Simulation summary

When a Ga atom (bonded to 4 O; 3.80 Å from the defect) at an O vacancy (charge 0; the missing O was bonded to 3 Ga; nearest metals Ga at 1.5 Å, Ga at 1.7 Å, Ga at 2.5 Å, Ga at 3.3 Å and Ga at 3.5 Å) in amorphous multicomponent oxide with In, Ga and Zn cations in a mole ratio of 1:4:1 is calculated with r2SCAN meta-GGA (remark: not checked against measurements; a learned potential made the glass; with the core hole its sign may differ), the initial-state Ga 1s binding-energy shift (relative to its element's mean in the defect-free film) is -0.26 eV and the initial-state Ga 1s binding-energy shift (relative to the same atom without the defect) is -0.12 eV.

We ran r2SCAN meta-GGA on a Ga atom (bonded to 4 O; 2.54 Å from the defect) at interstitial H (charge -1; as a hydroxyl; nearest metals Ga at 2.5 Å, Ga at 2.7 Å, Ga at 3.1 Å, Ga at 3.3 Å and Ga at 3.3 Å) in amorphous Ga-Zn-O with Ga:Zn = 2:1 (remark: not checked against measurements; a learned potential made the glass; metals trap two of the electrons; includes a lasting rearrangement of the glass; without the cell's charged background, about 0.2 eV higher per unit of positive charge; with the core hole its sign may differ) and found that its initial-state Ga 1s binding-energy shift (relative to its element's mean in the defect-free film) is -0.23 eV and its initial-state Ga 1s binding-energy shift (relative to the same atom without the defect) is -0.45 eV.

We ran r2SCAN meta-GGA on a Ga atom (bonded to 6 O; 3.61 Å from the defect) at an O vacancy with one H 4.0 Å away (charge +1; as H on metal; the missing O was bonded to 3 Ga; the metals nearest to the vacant site are Ga at 1.7 Å, Ga at 2.1 Å, Ga at 2.4 Å, Ga at 3.0 Å and Ga at 3.4 Å) in amorphous Ga-Zn oxide (Ga:Zn = 5:1) (remark: not checked against measurements; a learned potential made the glass; includes a lasting rearrangement of the glass; without the cell's charged background, about 0.2 eV higher per unit of positive charge; with the core hole its sign may differ) and found that its initial-state Ga 1s binding-energy shift (relative to its element's mean in the defect-free film) is -0.41 eV and its initial-state Ga 1s binding-energy shift (relative to the same atom without the defect) is -0.07 eV.

We ran r2SCAN meta-GGA on a Ga atom (bonded to 4 O; 2.90 Å from the defect) at interstitial H (charge -1; as H on metal; nearest metals Ga at 1.6 Å, Ga at 2.9 Å, In at 2.9 Å, In at 3.0 Å and Ga at 3.2 Å) in amorphous In-Ga-O with In:Ga = 3:1 (remark: not checked against measurements; a learned potential made the glass; usually not the lowest form at this charge; without the cell's charged background, about 0.2 eV higher per unit of positive charge; with the core hole its sign may differ) and found that its initial-state Ga 1s binding-energy shift (relative to its element's mean in the defect-free film) is -0.10 eV and its initial-state Ga 1s binding-energy shift (relative to the same atom without the defect) is -0.07 eV.

When a Ga atom (bonded to 5 O; 3.79 Å from the defect) at an O vacancy holding one H (charge -1; as H on metal; the missing O was bonded to 1 In and 2 Ga; nearest metals Ga at 1.6 Å, Ga at 2.0 Å, In at 2.2 Å, Ga at 3.3 Å and Ga at 3.3 Å) in amorphous In-Ga-O with In:Ga = 1:5 is calculated with r2SCAN meta-GGA (remark: not checked against measurements; a learned potential made the glass; metals trap two of the electrons, and in HSE06 such forms are almost never as stable as charge +1; without the cell's charged background, about 0.2 eV higher per unit of positive charge; with the core hole its sign may differ), the initial-state Ga 1s binding-energy shift (relative to its element's mean in the defect-free film) is 0.09 eV and the initial-state Ga 1s binding-energy shift (relative to the same atom without the defect) is -0.15 eV.

When a Ga atom (bonded to 4 O; 3.90 Å from the defect) at interstitial H (charge -1; as a hydroxyl; nearest metals Zn at 2.3 Å, Zn at 2.4 Å, Zn at 2.6 Å, Zn at 2.7 Å and Ga at 3.0 Å) in amorphous Ga-Zn-O with Ga:Zn = 1:2 is calculated with r2SCAN meta-GGA (remark: not checked against measurements; a learned potential made the glass; metals trap two of the electrons, and in HSE06 such forms are almost never as stable as charge +1; includes a lasting rearrangement of the glass; without the cell's charged background, about 0.2 eV higher per unit of positive charge; with the core hole its sign may differ), the initial-state Ga 1s binding-energy shift (relative to its element's mean in the defect-free film) is 0.18 eV and the initial-state Ga 1s binding-energy shift (relative to the same atom without the defect) is 0.14 eV.

We ran r2SCAN meta-GGA on a Ga atom (bonded to 5 O; 3.77 Å from the defect) at interstitial H (charge -1; as H on metal; nearest metals In at 1.8 Å, Ga at 2.5 Å, Zn at 2.7 Å, In at 3.0 Å and Ga at 3.1 Å) in amorphous multicomponent oxide with In, Ga and Zn cations in a mole ratio of 3:2:1 (remark: not checked against measurements; a learned potential made the glass; usually not the lowest form at this charge; without the cell's charged background, about 0.2 eV higher per unit of positive charge; with the core hole its sign may differ) and found that its initial-state Ga 1s binding-energy shift (relative to its element's mean in the defect-free film) is 0.00 eV and its initial-state Ga 1s binding-energy shift (relative to the same atom without the defect) is -0.07 eV.

We ran r2SCAN meta-GGA on a Ga atom (bonded to 5 O; 2.83 Å from the defect) at interstitial H (charge +1; as a hydroxyl; nearest metals Ga at 2.4 Å, In at 2.5 Å, Ga at 2.5 Å, Ga at 2.8 Å and Ga at 3.0 Å) in amorphous multicomponent oxide with In, Ga and Zn cations in a mole ratio of 2:3:1 (remark: not checked against measurements; a learned potential made the glass; includes a lasting rearrangement of the glass; without the cell's charged background, about 0.2 eV higher per unit of positive charge; with the core hole its sign may differ) and found that its initial-state Ga 1s binding-energy shift (relative to its element's mean in the defect-free film) is -0.21 eV and its initial-state Ga 1s binding-energy shift (relative to the same atom without the defect) is -0.13 eV.

We ran r2SCAN meta-GGA on a Ga atom (bonded to 5 O; 3.42 Å from the defect) at an O vacancy (charge +2; the missing O was bonded to 3 In; nearest metals In at 2.1 Å, In at 2.2 Å, In at 2.4 Å, Ga at 3.2 Å and In at 3.3 Å) in amorphous InGaZnO₄ (a-InGaZnO₄) (remark: not checked against measurements; a learned potential made the glass; without the cell's charged background, about 0.2 eV higher per unit of positive charge; with the core hole its sign may differ) and found that its initial-state Ga 1s binding-energy shift (relative to its element's mean in the defect-free film) is 0.15 eV and its initial-state Ga 1s binding-energy shift (relative to the same atom without the defect) is 0.13 eV.

We ran r2SCAN meta-GGA on a Ga atom (bonded to 5 O; 2.48 Å from the defect) at interstitial H (charge +1; as a hydroxyl; nearest metals Ga at 2.5 Å, In at 2.9 Å, In at 2.9 Å, Ga at 3.0 Å and Ga at 3.2 Å) in amorphous In-Ga-O with In:Ga = 1:2 (remark: not checked against measurements; a learned potential made the glass; the structure isn't a minimum in HSE06; without the cell's charged background, about 0.2 eV higher per unit of positive charge; with the core hole its sign may differ) and found that its initial-state Ga 1s binding-energy shift (relative to its element's mean in the defect-free film) is 0.47 eV and its initial-state Ga 1s binding-energy shift (relative to the same atom without the defect) is 0.16 eV.

We ran r2SCAN meta-GGA on a Ga atom (bonded to 5 O; 3.56 Å from the defect) at interstitial H (charge +1; as a hydroxyl; nearest metals Ga at 2.3 Å, Ga at 2.6 Å, Ga at 2.7 Å, Ga at 2.7 Å and Ga at 2.9 Å) in amorphous Ga₂O₃ (a-Ga₂O₃) (remark: not checked against measurements; a learned potential made the glass; without the cell's charged background, about 0.2 eV higher per unit of positive charge; with the core hole its sign may differ) and found that its initial-state Ga 1s binding-energy shift (relative to its element's mean in the defect-free film) is -0.54 eV and its initial-state Ga 1s binding-energy shift (relative to the same atom without the defect) is 0.10 eV.

When a Ga atom (bonded to 5 O; 3.63 Å from the defect) at an O vacancy (charge 0; the missing O was bonded to 1 In and 2 Zn; nearest metals Zn at 1.6 Å, In at 1.6 Å, Zn at 1.9 Å, Ga at 3.4 Å and Ga at 3.6 Å) in amorphous multicomponent oxide with In, Ga and Zn cations in a mole ratio of 1:2:1 is calculated with r2SCAN meta-GGA (remark: not checked against measurements; a learned potential made the glass; with the core hole its sign may differ), the initial-state Ga 1s binding-energy shift (relative to its element's mean in the defect-free film) is -0.28 eV and the initial-state Ga 1s binding-energy shift (relative to the same atom without the defect) is 0.10 eV.

When a Ga atom (bonded to 4 O; 3.85 Å from the defect) at interstitial H (charge -1; as a hydroxyl; nearest metals Ga at 2.5 Å, Ga at 2.6 Å, Zn at 2.6 Å, Zn at 2.9 Å and Zn at 3.4 Å) in amorphous Ga-Zn-O with Ga:Zn = 1:1 is calculated with r2SCAN meta-GGA (remark: not checked against measurements; a learned potential made the glass; metals trap two of the electrons; includes a lasting rearrangement of the glass; without the cell's charged background, about 0.2 eV higher per unit of positive charge; with the core hole its sign may differ), the initial-state Ga 1s binding-energy shift (relative to its element's mean in the defect-free film) is 0.31 eV and the initial-state Ga 1s binding-energy shift (relative to the same atom without the defect) is 0.18 eV.

When a Ga atom (bonded to 4 O; 3.83 Å from the defect) at an O vacancy holding one H (charge +1; as H on metal; the missing O was bonded to 1 In and 2 Ga; nearest metals Ga at 1.9 Å, In at 2.3 Å, Ga at 2.8 Å, In at 3.5 Å and In at 3.6 Å) in amorphous In-Ga oxide (In:Ga = 1:1) is calculated with r2SCAN meta-GGA (remark: not checked against measurements; a learned potential made the glass; without the cell's charged background, about 0.2 eV higher per unit of positive charge; with the core hole its sign may differ), the initial-state Ga 1s binding-energy shift (relative to its element's mean in the defect-free film) is 0.25 eV and the initial-state Ga 1s binding-energy shift (relative to the same atom without the defect) is -0.11 eV.

When a Ga atom (bonded to 4 O; to 5 O without the defect; 1.99 Å from the defect) at an O vacancy (charge +2; the missing O was bonded to 2 In and 1 Ga; nearest metals Ga at 2.0 Å, In at 2.4 Å, In at 2.4 Å, Zn at 3.1 Å and Ga at 3.3 Å) in amorphous multicomponent oxide with In, Ga and Zn cations in a mole ratio of 2:1:2 is calculated with r2SCAN meta-GGA (remark: not checked against measurements; a learned potential made the glass; without the cell's charged background, about 0.2 eV higher per unit of positive charge; with the core hole its sign may differ), the initial-state Ga 1s binding-energy shift (relative to its element's mean in the defect-free film) is 0.39 eV and the initial-state Ga 1s binding-energy shift (relative to the same atom without the defect) is 0.46 eV.

When a Ga atom (bonded to 4 O; to 5 O without the defect; 2.32 Å from the defect) at an O vacancy holding two H (charge +2; as one H on metal and a hydroxyl; the missing O was bonded to 2 In, 1 Ga and 1 Zn; nearest metals In at 2.2 Å, Zn at 2.2 Å, In at 2.3 Å, Ga at 2.3 Å and In at 3.4 Å) in amorphous multicomponent oxide with In, Ga and Zn cations in a mole ratio of 5:1:3 is calculated with r2SCAN meta-GGA (remark: not checked against measurements; a learned potential made the glass; without the cell's charged background, about 0.2 eV higher per unit of positive charge; with the core hole its sign may differ), the initial-state Ga 1s binding-energy shift (relative to its element's mean in the defect-free film) is 0.34 eV and the initial-state Ga 1s binding-energy shift (relative to the same atom without the defect) is 0.42 eV.